tetragonal Ag2ZnGeSe4 (space group I-4), B_Ge, 1-in-5 replacement | hybrid DFT (HSE06) (remark: doubtful: it includes the strain energy of another functional's geometry) | substitutional energy: 1.74 eV
wurtzite-stannite MgCu2SiSe4, Au_Si, 1-in-4 replacement | MACE-MPA-0 (machine-learned potential) | substitutional energy: 2.12 eV
orthorhombic BaTiO3, Mg_Ti, 1-in-8 replacement | hybrid DFT (HSE06) (remark: doubtful: the cell isn't fully relaxed) | substitutional energy: 7.48 eV
SrZnBiF (space group P4/nmm), Se substituting for Bi, 1 in 8 | r2SCAN+D3(BJ)-ATM+SOC (remark: doubtful) | substitutional energy: -0.89 eV
Cd2SeTe (space group P3m1), I substituting for Te, 1 in 9 | DFT (PBEsol) (remark: doubtful) | substitutional energy: 0.22 eV
tetragonal Rb3MgH5 (space group I4/mcm), Bi_Mg, 1-in-4 replacement | DFT (r2SCAN) | substitutional energy: 2.94 eV
hexagonal Ti4AlSiC2 (space group P-6m2), Ta_Ti (site 1 of 2), 1-in-16 replacement | hybrid DFT (HSE06) | substitutional energy: 0.29 eV
tetragonal VWCr2 (space group P4/mmm), Bi_W, 1-in-8 replacement | PET-MAD-S 1.6 (machine-learned potential) | substitutional energy: 2.43 eV
4Hc-TaSe2, Na_Ta (site 1 of 2), 1-in-12 replacement | rVV10 (remark: doubtful: a label or description may not fit the structure that was computed) | substitutional energy: 1.54 eV
monoclinic Ti3PtSi4 (space group Pm), W_Ti (site 3 of 3), 1-in-12 replacement | optB88-vdW (remark: doubtful: it includes the strain energy of another functional's geometry) | substitutional energy: 1.67 eV
trigonal SnGe6Si (space group P3m1), Bi_Ge (site 8 of 12), 1-in-36 replacement | PET-OMAD-S (machine-learned potential) | substitutional energy: 0.91 eV
rhombohedral Li2CaMgCl6 (space group R3), Ag_Mg, 1-in-4 replacement | DFT (r2SCAN) | substitutional energy: 5.36 eV
AcCN2F (space group P21/m), Sb substituting for C, 1 in 6 | hybrid DFT (HSE06) | substitutional energy: 5.24 eV
La4CuO7 (space group C2/m), Hf substituting for La (8-fold site), 1 in 12 | PET-MAD-S 1.6 (machine-learned potential) | substitutional energy: -0.05 eV
triclinic NiAu5In4 (space group P-1), Ga_In (next to 4 Au and 2 Ni), 1-in-12 replacement | hybrid DFT (HSE06) | substitutional energy: 0.11 eV
Sc5Ir3 (space group P-1), Hf substituting for Sc (site 2 of 3), 1 in 20 | DFT (r2SCAN) | substitutional energy: 0.21 eV